Computed values

| Formula | Case | Functional | Remark | Optical effective mass of the electrons [m_e] | Unscreened plasma energy [eV] |
|---|---|---|---|---|---|
| 2H-MoS₂ (P63/mmc) with a substitutional Re_Mo density of 7.7×10²⁰ cm⁻³ (4.17% of the Mo sublattice) | layered crystal in bulk form, neutral dopant superlattice, r2SCAN+rVV10 cell parameters of the undoped host, SOC excluded | LAK on r2SCAN+rVV10 geometries | the same calculation in HSE06 missed its lab check; the sampled k-points may miss some valleys | 0.723 | 1.21 |